Simulation summary

r2SCAN gives an In atom (with a share of the trapped electrons; neighbours O at 2.06, 2.11 and 2.18 Å; nearest metal Ga at 2.63 Å; 1.62 Å from the defect) at an O vacancy (charge 0; the missing O was bonded to 1 In, 1 Ga and 2 Zn; nearest metals In at 1.6 Å, Ga at 1.9 Å, Zn at 2.1 Å, Zn at 2.1 Å and Zn at 3.5 Å) in amorphous In-Ga-Zn oxide (In:Ga:Zn = 1:3:6) (remark: such values missed their lab check, which had only other elements; a learned potential made the glass) a ¹¹⁵In nuclear quadrupole coupling constant (C_Q) of -274 MHz and a quadrupole asymmetry parameter η of 0.84.
r²SCAN with HSE06 band edges gives argon at an interstitial site (Ar_i) in tetragonal perovskite barium metatitanate (using elemental reference phases for the atomic chemical potentials) (remark: the perfect host is probably unstable at 0 K; a lower state may be missing; the guest may have taken a host atom's site; not checked against measurements) a defect formation energy E^f for a mid-gap Fermi level of 6.66 eV and a lowest-formation-energy charge state at midgap of 2 e.
PBEsol ΔSCF on r²SCAN+rVV10 geometries predicts that a Ru atom (in a molecule with no bond to the surface; bonded to 10 C) of intact adsorbed Ru(EtCp)2 on HfO2 (amorphous, 6.7 surface OH per nm²) (adsorbate coverage of 0.84 per nm²) (remark: not checked against measurements; one small patch, and a learned potential made the glass; less sure for a transition metal in a compound) has a core-level Ru 3d5/2 binding-energy shift (relative to Ru bonded to 10 C in gaseous Ru(EtCp)2) of -0.65 eV.
r²SCAN on HSE06 geometries gives a germanium dopant on a zirconium site paired with a silicon dopant on a zirconium site (Ge_Zr–Si_Zr) in baddeleyite (zirconium(IV) oxide) (charge -1, spin 1/2, about C1 symmetry, nucleus: O with 1 Ge at 1.85 Å and 2 Zr at 2.07 to 2.17 Å, 1.85 Å from the atom with the most spin) (remark: this charge is never the stable one) a ¹⁷O C_Q of -3.60 MHz and a spin-up minus spin-down electron count in the atom's Voronoi cell of 0.085 electrons.
HSE06 gives an yttrium dopant on a zirconium site paired with hydrogen at an interstitial site (Y_Zr–H_i) in zircon-type ZrSiO4 (charge -1, spin 1/2, about C1 symmetry, nucleus: Zr with 8 O at 2.16 to 2.35 Å and 1 H at 2.55 Å, with the most spin) (remark: not checked against measurements; this charge is never the stable one) a C_Q(⁹¹Zr) of -49.0 MHz and a η of 0.37.
ωB97M-V/SMD//B3LYP-D4 with no outer waters predicts that the aqueous conversion of [VO2(C2H4O2)2(H2O)2]⁺ (distorted octahedral, singlet, ligand bound by 2 carboxyl O, protonated at carboxyl O ×2) to [VO2(C2H4O2)2(H2O)]⁺ (trigonal bipyramidal, singlet, ligand bound by 2 carboxyl O, protonated at carboxyl O ×2) (balanced by liquid water; ligand, in any protonation state: acetate) (remark: not checked against measurements) has a standard-state Gibbs free energy change (25 °C) of 5.4 kJ mol⁻¹.
r²SCAN+rVV10 predicts that Ti/Ag(110) (single adatom) has a shortest distance to an Ag atom at the transition state of the lowest-barrier hop of 2.69 angstrom, an adatom z coordinate at the saddle point of the easiest hop, with the clean surface's topmost atom at z = 0 of 1.02 angstrom, an atoms-in-molecules (AIM) charge at the saddle point of the minimum-barrier hop of 1.03 e and a Hirshfeld spin moment (absolute value) of the diffusing adatom at the top of the lowest hopping barrier of 2.02 Bohr magnetons.
HISS predicts that a missing oxygen atom near the interface of o-Hf0.5Zr0.5O2(100) on a-Al2O3 (3.4 Å into the amorphous Al2O3 from interface 1, at a site bonded to 3 Al, Fermi level at the VBM of orthorhombic Hf0.5Zr0.5O2, against O2 molecules) (remark: one site in one model; not checked against measurements) has a ΔH_f (q = +1) of 1.77 eV and a ΔH_f (q = 0) of 6.45 eV.
PBEsol predicts that indium monoarsenide (F-43m) (under uniaxial compression along [110], all other stress components relaxed) has a compressive true stress σ_true at 12% compressive strain of 10.3 GPa.
PBEsol predicts that W-site Mg at the symmetric tilt grain boundary with (114) boundary plane and [1-10] tilt axis in C11b WSi2 (solute concentration at the boundary of 1 atom/0.82 nm²) (remark: not checked against measurements) has a lowest segregation energy, referenced to a substitutional site in bulk WSi2 (negative values favour segregation) of -1.30 eV.
r²SCAN+rVV10 gives the ligand transfer F* + Ti(NMe2)4 → NMe2* + TiF(NMe2)3, which hands NMe2 to a top Li atom (originally bonded to 5 F) on LiF(100) (1.18 nm² cell) (remark: not checked against measurements) an adsorption energy of the unreacted molecule (negative = exothermic) of -0.59 eV, an overall reaction energy, separated reactants to separated products of 1.69 eV, a reaction energy before product desorption, relative to the separated reactants of 1.41 eV and a product desorption energy of 0.29 eV.
DD-r²SCAN gives a cobalt dopant on a cadmium site (Co_Cd) in zinc-blende cadmium(II) telluride (F-43m) (lowest-energy configuration for each charge state) (remark: not checked against measurements) a relaxation volume of the defect with charge 0 of -16.1 Å^3, a dE_f/dε for biaxial strain in the (001) plane, tension positive, q = 0 of 28 meV/% and a ∂E_form/∂ε for [110] uniaxial loading with free lateral relaxation, tensile strain positive, charge 0 of 14 meV/%.
r²SCAN+rVV10 predicts that CO adsorbate on the clean (10-10) surface of ruthenium (coverage 1.09 × 10¹⁴ cm⁻², molecular state) (remark: this method missed its lab check) has an energy of adsorption, negative when adsorption is favorable of -2.34 eV.
G0W0@ωB97X-D3(BJ)//ωB97X-D3(BJ) gives gaseous Sn(NH2)4 (name: tetraamidotin) (remark: not checked against measurements) an IE of occupied level 8, numbered from the top with degenerate levels merged of 16.8 eV, an IE of occupied level 9, numbered from the top with degenerate levels merged of 25.9 eV and an IE of occupied level 10, numbered from the top with degenerate levels merged of 26.5 eV.
r2SCAN gives La on Ta's site in TaN (P-62m) (the lowest of the inequivalent sites, rich limits set by the pure elements or spontaneous vacancies, ignoring other compounds) (remark: not checked against measurements; may not be converged with the cell's size) a dissolution energy of La from bulk La (Ta-rich) of 1.98 eV and a dissolution energy of La from bulk La (N-rich) of -0.72 eV.
optB88-vdW//rev-vdW-DF2 gives CH3CH(CH3)NCH2* → CH3CH(CH3)NCH* + H* on the Al-terminated NiAl(100) surface (remark: not checked against measurements) a ΔE_r (each adsorbed species calculated separately) of -0.39 eV.